DFT results

formula; space group; functional; remark; result; experiment
ordered GeTe0.75S0.25; R3m; MACE-MPA-0 (machine-learned potential); -; "GH 15.61 GPa; VRH Young's modulus 40.40 GPa; elastic constant C11 67.02 GPa; elastic constant C12 20.74 GPa; elastic constant C13 25.84 GPa; elastic constant C33 32.85 GPa"; -
CoNi2Fe; P4/mmm; PET-OMat-S (machine-learned potential); -; "GH 91.85 GPa; VRH Young's modulus 237.0 GPa; largest normal-mode wavenumber at the simulation cell's Brillouin-zone center 277.0 cm⁻¹; formation energy referenced to the Pm-3m phases of Ni3Fe and Co3Fe -10.38 meV per atom; Poisson's ratio (Voigt–Reuss–Hill average) 0.290; aggregate compressional wave velocity VP 5.952 km/s"; -
NbRu2Al; P4/mmm; PET-MAD-S 1.6 (machine-learned potential); -; "GH 112.2 GPa; VRH Young's modulus 285.2 GPa; elastic constant C11 387.5 GPa; elastic constant C12 135.9 GPa; elastic constant C13 103.6 GPa; elastic constant C33 401.1 GPa"; -
Ba4HgCdSn2; R-3m; PET-MAD-S 1.6 (machine-learned potential); -; "GH 17.18 GPa; VRH Young's modulus 42.98 GPa; elastic constant C11 53.37 GPa; elastic constant C12 17.44 GPa; elastic constant C13 14.78 GPa; elastic constant C33 57.73 GPa"; -
Fe2NiPt5; I4/mmm; EAM (force field); -; "GH 68.05 GPa; VRH Young's modulus 186.6 GPa; largest normal-mode wavenumber at the simulation cell's Brillouin-zone center 220.7 cm⁻¹; formation energy referenced to the Pm-3m phases of FeNi3 and FePt3 -38.14 meV per atom; Poisson's ratio (Voigt–Reuss–Hill average) 0.371; aggregate compressional wave velocity VP 4.319 km/s"; -
diamond cubic Si; Fd-3m; PBEsol; -; "GH 61.65 GPa; VRH Young's modulus 151.7 GPa; elastic constant C11 156.6 GPa; elastic constant C12 62.42 GPa; elastic constant C44 73.86 GPa; Poisson's ratio (Voigt–Reuss–Hill average) 0.230"; shear modulus = 68.1 GPa (isotropic-solid value), Young's modulus = 162 GPa, C11 = 165.6 GPa (cubic, single crystal), C12 = 63.94 GPa (diamond, single crystal), C44 = 79.6 GPa (diamond, single crystal, pure), Poisson's ratio = 0.27 (298 K)
InGaAlSb3; P3m1; PET-OMat-S (machine-learned potential); -; "GH 22.53 GPa; VRH Young's modulus 57.40 GPa; elastic constant C11 75.15 GPa; elastic constant C12 27.26 GPa; elastic constant C13 22.80 GPa; elastic constant C33 84.81 GPa"; -
PbSbAsO6; P312; PBE; -; "GH 46.02 GPa; VRH Young's modulus 119.7 GPa; largest normal-mode wavenumber at the simulation cell's Brillouin-zone center 639.6 cm⁻¹; Poisson's ratio (Voigt–Reuss–Hill average) 0.300; aggregate compressional wave velocity VP 5.062 km/s; shear sound speed (polycrystalline) 2.705 km/s"; -
CdHgTe2; P-4m2; PBEsol; doubtful; "GH 11.02 GPa; VRH Young's modulus 30.37 GPa; Poisson's ratio (Voigt–Reuss–Hill average) 0.378; aggregate compressional wave velocity VP 2.863 km/s; shear sound speed (polycrystalline) 1.267 km/s; Debye temperature ΘD from the average sound velocity 130.9 K"; -
ordered Na0.5Li0.5Ta0.5Nb0.5O3; R3; MACE-MPA-0 (machine-learned potential); -; "GH 56.43 GPa; VRH Young's modulus 142.1 GPa; elastic constant C11 182.1 GPa; elastic constant C12 49.21 GPa; elastic constant C13 56.70 GPa; elastic constant C33 195.1 GPa"; -
Pb4CdTe5; I4/m; PET-OMAD-S (machine-learned potential); -; "GH 19.57 GPa; VRH Young's modulus 50.81 GPa; elastic constant C11 90.37 GPa; elastic constant C12 30.07 GPa; elastic constant C13 7.32 GPa; elastic constant C33 107.7 GPa"; -
ZrSc7N8; Fm-3m; MACE-MPA-0 (machine-learned potential); -; "GH 167.6 GPa; VRH Young's modulus 394.0 GPa; elastic constant C11 404.2 GPa; elastic constant C12 101.5 GPa; elastic constant C44 179.4 GPa; largest normal-mode wavenumber at the simulation cell's Brillouin-zone center 642.8 cm⁻¹"; -
Sn2PbO4; P42/mbc; PBEsol; -; "GH 13.62 GPa; VRH Young's modulus 37.26 GPa; elastic constant C11 50.06 GPa; elastic constant C12 46.66 GPa; elastic constant C13 31.79 GPa; elastic constant C33 116.2 GPa"; -
ordered MgSn0.5Si0.5N2; I-4; MACE-MPA-0 (machine-learned potential); -; "GH 73.66 GPa; VRH Young's modulus 188.0 GPa; elastic constant C11 195.4 GPa; elastic constant C12 101.8 GPa; elastic constant C13 117.1 GPa; elastic constant C33 196.2 GPa"; -
TlGaSSe; P3m1; SevenNet-0+D3(BJ) (machine-learned potential); -; "GH 11.85 GPa; VRH Young's modulus 32.11 GPa; elastic constant C11 66.86 GPa; elastic constant C12 36.76 GPa; elastic constant C13 20.74 GPa; elastic constant C33 50.24 GPa"; -
ScIn2Al3N6; Cm; PET-OMat-S (machine-learned potential); -; "GH 72.53 GPa; VRH Young's modulus 187.8 GPa; largest normal-mode wavenumber at the simulation cell's Brillouin-zone center 719.7 cm⁻¹; Poisson's ratio (Voigt–Reuss–Hill average) 0.295; aggregate compressional wave velocity VP 7.288 km/s; shear sound speed (polycrystalline) 3.931 km/s"; -